First-principles data

Crystal	Symmetry	System	measured	Method	Result
WC-type CrC	P-6m2	-	-	GGA-PBE	calculated density 6.42 g/cm³; cohesive energy Ec 6.02 eV/atom; density of states at the Fermi level 0.33 per eV per atom
LiBaLaBeO₄	Cmc2₁, No. 36	-	-	GGA-PBE	calculated density 5.67 g/cm³; energy relative to competing phases 133 meV atom⁻¹; cohesive energy Ec 5.60 eV/atom
CuBr	P4₂/m, No. 84	-	CuBr (γ, F-43m): density 5.26 g/cm³ (X-ray density)	PBE+D3	calculated density 5.31 g/cm³
CeU₂O₆	P3̄m1, No. 164	-	-	r2SCAN+U	calculated density 9.64 g/cm³; energy relative to competing phases 9 meV atom⁻¹; density of states at the Fermi level 0.63 per eV per atom
SrPdSnF	P4/nmm, No. 129	-	-	r²SCAN	calculated density 6.44 g/cm³; energy relative to competing phases 101 meV atom⁻¹; cohesive energy Ec 4.46 eV/atom; density of states at the Fermi level 0.25 per eV per atom
K₂Ga₃	I4/mmm, No. 139	-	-	GGA-PBE	calculated density 3.32 g/cm³; energy relative to competing phases 4 meV atom⁻¹; cohesive energy Ec 2.08 eV/atom
Li₃YI₆	C2, No. 5	-	-	r²SCAN	calculated density 4.21 g/cm³; energy relative to competing phases 16 meV atom⁻¹; cohesive energy Ec 3.12 eV/atom
VO	C2/m, No. 12	-	VO (Fm-3m): density 5.758 g/cm³; VO (cubic, Fm-3m): cohesive energy 6.1555 eV per atom (0 K)	r²SCAN	calculated density 5.46 g/cm³; cohesive energy Ec 5.99 eV/atom; density of states at the Fermi level 0.684 per eV per atom
Cr₃RhN	Pm3̄m, No. 221	no spin	-	r²SCAN	calculated density 8.37 g/cm³; cohesive energy Ec 4.22 eV/atom; density of states at the Fermi level 1.38 per eV per atom
Li₂WO₄·H₂O	P2₁, No. 4	-	-	r2SCAN+rVV10	calculated density 3.92 g/cm³; energy relative to competing phases 30 meV atom⁻¹; cohesive energy Ec 5.04 eV/atom
Li₄MnH₆	Im3̄m, No. 229	-	-	r²SCAN	calculated density 1.48 g/cm³; energy relative to competing phases 43 meV atom⁻¹; cohesive energy Ec 2.46 eV/atom
HfMnCo₂B	P4/mbm, No. 127	-	-	r²SCAN	calculated density 10.49 g/cm³; cohesive energy Ec 5.47 eV/atom; density of states at the Fermi level 0.44 per eV per atom